- ZrCo2P2 in P-3m1, +3% uniaxial strain along [11-20], other dimensions held: PBEsol+DMFT maximum long-time d-shell magnetic moment in the paramagnetic phase 0.164 μ_B, highest instantaneous on-site magnetic moment of the d electrons 1.396 μ_B, m*/m_band 1.248
- SrIrCoB₂ in #119: PBEsol+DMFT maximum long-time d-shell magnetic moment in the paramagnetic phase 0.051 μ_B, highest instantaneous on-site magnetic moment of the d electrons 1.381 μ_B, m*/m_band 1.137
- FeAlGa in #43: PBEsol+DMFT maximum long-time d-shell magnetic moment in the paramagnetic phase 0.060 μ_B, highest instantaneous on-site magnetic moment of the d electrons 1.709 μ_B
- Zr3NiO in Cmcm, -0.75% biaxial strain in the (010) plane: PBEsol+DMFT maximum long-time d-shell magnetic moment in the paramagnetic phase 0.045 μ_B, highest instantaneous on-site magnetic moment of the d electrons 1.060 μ_B, m*/m_band 1.058